## cubic VMo (110) surface in Fd-3m, t_film = 4.3 Å
DFT-r2SCAN results
surface formation energy: 2.96 J m-2

## trigonal RbLiHgF6 (11-20) surface in P312, t_film = 8.1 Å
PET-MAD-S 1.6 (machine-learned potential) results
surface formation energy: 0.35 J m-2

## orthorhombic Hf4CN (010) surface in Cmmm, t_film = 3.8 Å
DFT (LDA) results
remark: doubtful: it includes the strain energy of another functional's geometry
surface formation energy: 2.61 J m-2

## monoclinic La3AgO6 (110) surface in P2/m, t_film = 9.5 Å
r²SCAN+D3(BJ)-ATM results
remark: doubtful: it includes the strain energy of another functional's geometry
surface formation energy: 0.89 J m-2

## rhombohedral Hf2C (11-20) surface in R-3m, t_film = 8.1 Å
DFT-r2SCAN results
surface formation energy: 2.92 J m-2

## rhombohedral Co2Cu2Al (10-11) surface in R-3m, t_film = 6.6 Å
HSEsol results
remark: doubtful: it includes the strain energy of another functional's geometry
surface formation energy: 0.20 J m-2

## TaMoN in R3m, (11-20) surface, 5.9 Å film
BEEF-vdW results
remark: doubtful: it includes the strain energy of another functional's geometry
surface formation energy: 2.57 J m-2

## monoclinic SrPt2As2 (010) surface in P21/c, t_film = 6.7 Å
DFT (LDA) results
remark: doubtful: it includes the strain energy of another functional's geometry
surface formation energy: 1.02 J m-2